{"compound": "AgZnInS3", "space_group": "Cm", "method": "sX-LDA", "calculated band gap [eV]": 1.29}
{"compound": "CaZn2In", "space_group": "Fm-3m", "method": "HISS+SOC", "calculated band gap [eV]": 0.00}
{"compound": "orthorhombic BaO2", "space_group": "Cmcm", "method": "r2SCAN", "calculated band gap [eV]": 2.89}
{"compound": "cubic AlN", "space_group": "F-43m", "system": "-0.75% uniaxial strain along [111]", "method": "QSGW", "calculated band gap [eV]": 5.71, "measured": "unstrained AlN (zincblende, F-43m): band gap = 5.4 eV (0 K)"}
{"compound": "orthorhombic Li3NaRb2Cs2S4", "space_group": "Fmm2", "method": "AM05", "calculated band gap [eV]": 2.69}
{"compound": "tetragonal PdNiNb", "space_group": "I4mm", "method": "AM05", "calculated band gap [eV]": 0.00}
{"compound": "SnGeSi", "space_group": "Cm", "method": "HSE06", "calculated band gap [eV]": 0.56}
{"compound": "tetragonal Hf2GeN4", "space_group": "I-42d", "system": "+2.4% uniaxial strain along [001], other dimensions held", "method": "HSE06", "calculated band gap [eV]": 2.83}
{"compound": "monoclinic InSbS4", "space_group": "P2/m", "method": "r2SCAN+rVV10", "calculated band gap [eV]": 0.67}
{"compound": "MoGeO2", "space_group": "R-3m", "method": "WC", "calculated band gap [eV]": 0.00}
{"compound": "tetragonal Ta2PbO6", "space_group": "P4/mmm", "method": "HSE06", "calculated band gap [eV]": 3.42}
{"compound": "tetragonal SbSeO", "space_group": "I4/mmm", "method": "HSE06", "calculated band gap [eV]": 0.50}
{"compound": "monoclinic TaAgO3", "space_group": "C2/m", "method": "PBEsol", "calculated band gap [eV]": 1.83}
{"compound": "trigonal SnTiHfO6", "space_group": "P312", "method": "DD-r2SCANH+SOC", "calculated band gap [eV]": 4.34}
{"compound": "tetragonal TlMgLiF4", "space_group": "I4mm", "method": "B3PW91", "calculated band gap [eV]": 5.25}
{"compound": "rhombohedral Al2GaBP4", "space_group": "R3m", "system": "on the lattice of GaAl2BAs4", "method": "SCAN+rVV10", "calculated band gap [eV]": 1.03}
{"compound": "cubic CaNaP", "space_group": "F-43m", "method": "MS0", "calculated band gap [eV]": 2.41}
{"compound": "tetragonal TaTlK2Se4", "space_group": "I-42m", "system": "on the lattice of Rb2TlTaSe4", "method": "TM", "calculated band gap [eV]": 2.15}
{"compound": "orthorhombic Na6K3As2P", "space_group": "Immm", "system": "-3% biaxial strain in the (010) plane", "method": "PBEsol", "calculated band gap [eV]": 0.74}
{"compound": "orthorhombic Zn2BeS3", "space_group": "Imm2", "method": "M06-2X", "calculated band gap [eV]": 6.41}
{"compound": "trigonal TaVTiS6", "space_group": "P3m1", "system": "on the lattice of TiSnTaS6", "method": "rVV10", "calculated band gap [eV]": 0.00}
{"compound": "tetragonal Al3Co4Ge", "space_group": "P4/mmm", "system": "-2% biaxial strain in the (001) plane", "method": "r2SCAN", "calculated band gap [eV]": 0.00}
{"compound": "tetragonal PtScC2", "space_group": "P4/nmm", "system": "on the lattice of ScCoC2", "method": "r2SCAN", "calculated band gap [eV]": 0.00}
{"compound": "tetragonal Zn2Hg2BeSe5", "space_group": "I-4m2", "system": "+2.4% uniaxial strain along [100], other dimensions held", "method": "N12-SX", "calculated band gap [eV]": 1.26}